Ti4Co3IrP4 (P-43m); PET-OMat-S (machine-learned potential); G_Hill: 90.93 GPa; VRH Young's modulus: 233.7 GPa; single-crystal elastic constant C11: 279.5 GPa; single-crystal elastic constant C12: 132.1 GPa; single-crystal elastic constant C44: 104.7 GPa; ν_H: 0.285
PdMoO4 (P2/c); PET-OMat-S (machine-learned potential); G_Hill: 40.47 GPa; VRH Young's modulus: 108.6 GPa; ν_H: 0.341; longitudinal wave speed c_L in a polycrystal: 5.204 km s⁻¹; transverse wave speed c_T in a polycrystalline solid: 2.555 km s⁻¹; Θ_D (elastic): 374.3 K
Fr2NiH4 (I4/mmm); DFT (PBEsol); G_Hill: 5.07 GPa; VRH Young's modulus: 13.49 GPa; single-crystal elastic constant C11: 16.11 GPa; single-crystal elastic constant C12: 11.07 GPa; single-crystal elastic constant C13: 9.99 GPa
Co3AuIn5Sn3 (Cm); SevenNet-0 (machine-learned potential); G_Hill: 22.43 GPa; VRH Young's modulus: 61.85 GPa; ν_H: 0.379; longitudinal wave speed c_L in a polycrystal: 3.660 km s⁻¹; transverse wave speed c_T in a polycrystalline solid: 1.619 km s⁻¹; Θ_D (elastic): 196.9 K
Cr5Ni3 (Cmmm); MACE-MPA-0 (machine-learned potential); G_Hill: 79.31 GPa; VRH Young's modulus: 208.4 GPa; ν_H: 0.314; longitudinal wave speed c_L in a polycrystal: 6.045 km s⁻¹; transverse wave speed c_T in a polycrystalline solid: 3.150 km s⁻¹; Θ_D (elastic): 467.3 K
HgGaSbTe (R3m); DFT (PBEsol); G_Hill: 21.07 GPa; VRH Young's modulus: 54.83 GPa; single-crystal elastic constant C11: 74.39 GPa; single-crystal elastic constant C12: 29.43 GPa; single-crystal elastic constant C13: 29.08 GPa; single-crystal elastic constant C33: 91.34 GPa
Ti15Al6Bi2As (Fmmm); PET-MAD-S 1.6 (machine-learned potential); G_Hill: 49.32 GPa; VRH Young's modulus: 128.1 GPa; ν_H: 0.298; longitudinal wave speed c_L in a polycrystal: 5.539 km s⁻¹; transverse wave speed c_T in a polycrystalline solid: 2.970 km s⁻¹; Θ_D (elastic): 384.1 K
NaScTe2 (P63/mmc); DFT-LDA; G_Hill: 18.18 GPa; VRH Young's modulus: 47.29 GPa; single-crystal elastic constant C11: 75.32 GPa; single-crystal elastic constant C12: 24.60 GPa; single-crystal elastic constant C13: 22.63 GPa